Q: What does DFT (LDA) give for the (100) facet of cobalt phosphosulphide (Pca21) (10.7 Å thick film)?
A: The ionization energy is 5.2 eV.

Task: estimate the HLE17 result for a sheet of Sb4STe5 (Cm) (2 layers) (remark: doubtful).
Answer: ionization energy 5.8 eV

Q: What does hybrid DFT (HSE06) give for the (010) facet of HgGeSe (P21/m) (4.0 Å thick film)?
A: The ionization energy is 5.1 eV.

Task: estimate the DFT-PBEsol result for the (001) facet of MgS2 (Pa-3) (9.1 Å thick film).
Answer: ionization energy 5.6 eV

Task: estimate the hybrid DFT (HSE06) result for the (100) surface of Ba2InO3Br (P4/nmm) (8.5 Å film).
Answer: ionization energy 5.7 eV

Q: What does hybrid DFT (HSE06) give for a sheet of Sn3Ge3S4Se8?
A: The ionization energy is 6.3 eV.

Q: What does DFT (r2SCAN) give for the (100) facet of Bi2Ca2Sr2S (I4/mmm) (10.3 Å thick film)?
A: The ionization energy is 3.3 eV.

Q: What does optB88-vdW give for the (11-20) surface of Lu2Te3 (R-3) (3.7 Å film)?
A: The ionization energy is 5.0 eV.

Q: What does DFT (r2SCAN) give for the (11-20) facet of hexagonal lanthanum oxysulphide (P-3m1) (8.0 Å thick film)?
A: The ionization energy is 4.4 eV.

Q: What does DFT-PBEsol give for the (110) surface of CsKPdH2 (I4mm) (6.0 Å film)?
A: The ionization energy is 2.9 eV.

Q: What does r2SCAN+D4 give for the (101) surface of Rb2TeO2F4 (I4/m) (15.3 Å film)?
A: The ionization energy is 6.6 eV.

Task: estimate the DFT (r2SCAN) result for the (010) surface of Hg2SeTe (Pmn21) (9.0 Å film).
Answer: ionization energy 5.2 eV